First-principles data

Q: What does r2SCAN+rVV10 give for ilmenite-type CoMnO$_3$?
A: The calculated largest gap near E$_F$ is 0.599 eV and the calculated energy gap between occupied and unoccupied states is 0.599 eV.

Task: estimate the hybrid DFT (HSE06) result for a neutral O vacancy (next to 1 Mg, 2 Sn and 1 Zn) in Mg3ZnSn2O8 (Imm2) (28-atom cell).
Answer: calculated largest gap near E$_F$ 2.223 eV and calculated energy gap between occupied and unoccupied states 2.223 eV

Q: What does hybrid DFT (HSE06) give for Sc4In2AlN7 (C2/m)?
A: The calculated largest gap near E$_F$ is 2.033 eV and the calculated energy gap between occupied and unoccupied states is 2.033 eV.

Task: estimate the hybrid DFT (HSE06) result for a neutral antimony vacancy defect (next to 3 Al and 1 Ga) in Ga$_4$Al$_3$Sb$_7$ (#146) (cell size N$_{atoms}$ = 28).
Answer: calculated largest gap near E$_F$ 0.828 eV and calculated energy gap between occupied and unoccupied states 0.000 eV

Q: What does DFT (r2SCAN) give for a neutral lutetium vacancy defect (site 1 of 4) in Ca$_3$Lu$_4$O$_9$ (#146) (cell size N$_{atoms}$ = 32)?
A: The calculated largest gap near E$_F$ is 4.157 eV and the calculated energy gap between occupied and unoccupied states is 0.000 eV.

Q: What does r2SCANh give for a neutral interstitial oxygen atom in TlGeSbBr$_6$ (#149) (cell size N$_{atoms}$ = 27)?
A: The calculated largest gap near E$_F$ is 2.253 eV.

Task: estimate the rVV10 result for neutral interstitial sulfur in Mo$_5$S$_6$Se$_4$ (#8) (cell size N$_{atoms}$ = 30).
Answer: calculated largest gap near E$_F$ 0.670 eV and calculated energy gap between occupied and unoccupied states 0.670 eV

Task: estimate the DFT (r2SCAN) result for CsCr$_5$S$_8$ (#12) (remark: not the ground state).
Answer: calculated largest gap near E$_F$ 0.908 eV and calculated energy gap between occupied and unoccupied states 0.908 eV